First-principles data

Formula & Space group & experiment & Functional & Formation energy [eV/atom] \\
\hline
TiTa4W4Sn & R3m & - & r2SCAN & -0.1 \\
SnAsP & Pbam & - & r²SCAN+rVV10 & 0.0 \\
Sc2Ta2C3N & R-3m & - & r2SCAN & -1.1 \\
Y$_{2}$BiO$_{2}$ & Cmce & - & r²SCAN+rVV10 & -3.0 \\
CeTiN$_{2}$ & Pmmn & - & r2SCAN & -1.8 \\
CuBe2CoO4 & I-4 & - & r²SCAN+U & -1.9 \\
BaYSbS$_{4}$ & Pnma & - & HSEsol & -1.7 \\
AsP & P6$_{3}$mc & - & r²SCAN+D4 & 0.1 \\
V$_{2}$O$_{5}$ & P4 & V2O5 (Pmmn): formation enthalpy = -370.6 kcal/mol (298.15 K) & r²SCAN+rVV10 & -2.5 \\
La$_{4}$Ge$_{3}$ & I$\bar{4}$3d & - & HSE06 & -1.0 \\
GeSi$_{2}$N$_{4}$ & R$\bar{3}$ & - & r2SCAN & -0.9 \\
Li$_{2}$Ge$_{2}$Te$_{3}$ & Cm & - & r²SCANh & -0.5 \\